Simulation summary

Within r2SCAN+rVV10 shifted to the HSE06 gap, SnF4 (tin(IV) fluoride) [Cmmm, orthorhombic] is found to have a direct absorption edge (α = 1 μm⁻¹) of 5.84 eV, a calculated E_onset − E_g of 0.07 eV, a direct absorption edge (α = 10 μm⁻¹) of 6.93 eV, a linear absorption coefficient (direct transitions, 589 nm) of 0.00 per μm and an ideal PCE at 0.5 μm absorber thickness (direct transitions only) of 0.0 %.
Pr2(HPO3)3·H2O [P21/c, monoclinic] was studied in r2SCAN shifted to the HSE06 gap (remark: 4f levels left out), where its direct absorption edge (α = 1 μm⁻¹) equals 7.47 eV, its calculated E_onset − E_g equals 0.04 eV, its direct absorption edge (α = 10 μm⁻¹) equals 7.94 eV, its linear absorption coefficient (direct transitions, 589 nm) equals 0.00 per μm and its ideal PCE at 0.5 μm absorber thickness (direct transitions only) equals 0.0 %.
EuVO4 (europium orthovanadate) [I41/amd, tetragonal] was studied in r2SCAN shifted to the HSE06 gap, where its direct absorption edge (α = 1 μm⁻¹) equals 3.51 eV, its calculated E_onset − E_g equals 0.08 eV, its direct absorption edge (α = 10 μm⁻¹) equals 3.73 eV, its linear absorption coefficient (direct transitions, 589 nm) equals 0.00 per μm and its ideal PCE at 0.5 μm absorber thickness (direct transitions only) equals 1.2 %.
RbKAu2F8 [I-4] was studied in r2SCAN shifted to the HSE06 gap, where its direct absorption edge (α = 1 μm⁻¹) equals 4.80 eV, its calculated E_onset − E_g equals 0.17 eV, its direct absorption edge (α = 10 μm⁻¹) equals 6.39 eV, its linear absorption coefficient (direct transitions, 589 nm) equals 0.00 per μm and its ideal PCE at 0.5 μm absorber thickness (direct transitions only) equals 0.0 %.
Within r2SCAN+rVV10 shifted to the HSE06 gap, LiAt·H2O [Pmma, orthorhombic] is found to have a direct absorption edge (α = 1 μm⁻¹) of 3.83 eV, a calculated E_onset − E_g of 0.34 eV, a direct absorption edge (α = 10 μm⁻¹) of 4.62 eV, a linear absorption coefficient (direct transitions, 589 nm) of 0.00 per μm and an ideal PCE at 0.5 μm absorber thickness (direct transitions only) of 0.2 %.
K2PbCdCl6 [P4mm, tetragonal] was studied in r2SCAN shifted to the HSE06 gap+SOC, where its direct absorption edge (α = 1 μm⁻¹) equals 3.30 eV, its calculated E_onset − E_g equals 0.24 eV, its direct absorption edge (α = 10 μm⁻¹) equals 3.40 eV, its linear absorption coefficient (direct transitions, 589 nm) equals 0.00 per μm and its ideal PCE at 0.5 μm absorber thickness (direct transitions only) equals 2.1 %.
Within r2SCAN+rVV10 shifted to the HSE06 gap, CaSnCl6 [C2/m, monoclinic] is found to have a direct absorption edge (α = 1 μm⁻¹) of 4.01 eV, a calculated E_onset − E_g of 0.20 eV, a direct absorption edge (α = 10 μm⁻¹) of 5.04 eV, a linear absorption coefficient (direct transitions, 589 nm) of 0.00 per μm and an ideal PCE at 0.5 μm absorber thickness (direct transitions only) of 0.0 %.
Within r2SCAN shifted to the HSE06 gap, Tb(HCO2)3 [R3m] (remark: 4f levels left out) is found to have a direct absorption edge (α = 1 μm⁻¹) of 6.12 eV, a calculated E_onset − E_g of 0.24 eV, a direct absorption edge (α = 10 μm⁻¹) of 7.01 eV, a linear absorption coefficient (direct transitions, 589 nm) of 0.00 per μm and an ideal PCE at 0.5 μm absorber thickness (direct transitions only) of 0.0 %.
Within r2SCAN+rVV10 shifted to the HSE06 gap, C2H18MgN2O12S2 [P-1, triclinic] is found to have a direct absorption edge (α = 1 μm⁻¹) of 8.41 eV, a calculated E_onset − E_g of 0.86 eV, a direct absorption edge (α = 10 μm⁻¹) of 9.31 eV, a linear absorption coefficient (direct transitions, 589 nm) of 0.00 per μm and an ideal PCE at 0.5 μm absorber thickness (direct transitions only) of 0.0 %.
Within r2SCAN+rVV10 shifted to the HSE06 gap, K3TlS3 [C2/m, monoclinic] is found to have a direct absorption edge (α = 1 μm⁻¹) of 2.91 eV, a calculated E_onset − E_g of 0.04 eV, a direct absorption edge (α = 10 μm⁻¹) of 3.33 eV, a linear absorption coefficient (direct transitions, 589 nm) of 0.00 per μm and an ideal PCE at 0.5 μm absorber thickness (direct transitions only) of 5.7 %.
Within r2SCAN shifted to the HSE06 gap, Ti2GeO6 [Ibam, orthorhombic] is found to have a direct absorption edge (α = 1 μm⁻¹) of 5.84 eV, a calculated E_onset − E_g of 0.17 eV, a direct absorption edge (α = 10 μm⁻¹) of 5.91 eV, a linear absorption coefficient (direct transitions, 589 nm) of 0.00 per μm and an ideal PCE at 0.5 μm absorber thickness (direct transitions only) of 0.0 %.
Within r2SCAN+U shifted to the HSE06 gap, Ca3Fe2W2O12 [R3m, rhombohedral] is found to have a direct absorption edge (α = 1 μm⁻¹) of 3.05 eV, a calculated E_onset − E_g of 0.08 eV, a direct absorption edge (α = 10 μm⁻¹) of 3.86 eV, a linear absorption coefficient (direct transitions, 589 nm) of 0.00 per μm and an ideal PCE at 0.5 μm absorber thickness (direct transitions only) of 3.1 %.